Simulation summary

crystal & symmetry & case & functional & remark & substitution energy [eV] \\
\hline
SrAgVO$_{4}$ & P2$_{1}$/m & Ti replacing vanadium, 1 out of 4 & HSE06 hybrid DFT & - & 1.00 \\
Sc2Pd3Al & P-3m1 & Cd substituting for Al, 1 in 8 & HSE06 hybrid DFT & - & 0.68 \\
RhAs3 & Im-3 & Ru substituting for Rh, 1 in 8 & r²SCAN+rVV10 & - & 0.71 \\
Sn$_{3}$Ge$_{4}$Si$_{5}$ & Cm & Sb replacing Sn (next to 2 Ge, 1 Si and 1 Sn), 1 out of 6 & DFT (PBEsol) & doubtful: it relaxed to a cell whose proportions differ from the given one's by over 8% & 0.48 \\
BaLa$_{2}$Co & R3m & Au replacing Co, 1 out of 7 & r2SCAN meta-GGA & - & -1.75 \\
Ti2Si3 & P63/mmc & W substituting for Ti, 1 in 16 & HSE06 hybrid DFT & doubtful: it includes the strain energy of another functional's geometry & 1.47 \\
Au$_{2}$Cu$_{4}$Sn$_{3}$Bi$_{3}$ & P3m1 & Pt replacing Au (next to 6 Bi and 2 Cu), 1 out of 6 & SOGGA & doubtful: it includes the strain energy of another functional's geometry & -0.56 \\
TaSnSSe$_{3}$ & P3m1 & Cl replacing S, 1 out of 4 & PET-OMAD-S (machine-learned potential) & doubtful: it includes the strain energy of another functional's geometry & -0.56 \\
RuO2 & Pa-3 & W substituting for Ru, 1 in 8 & r²SCAN+SOC & - & -2.79 \\
stannite Cu$_{2}$CdSiTe$_{4}$ & I-42m & Bi replacing Cu, 1 out of 8 & optPBE-vdW & doubtful: it includes the strain energy of another functional's geometry & 2.20 \\
GaAl$_{2}$Sb$_{3}$ & P2 & In replacing Ga, 1 out of 4 & r2SCAN meta-GGA & - & 0.03 \\
Pd2B & Pnnm & N substituting for B, 1 in 8 & HSE06 hybrid DFT & - & 2.83 \\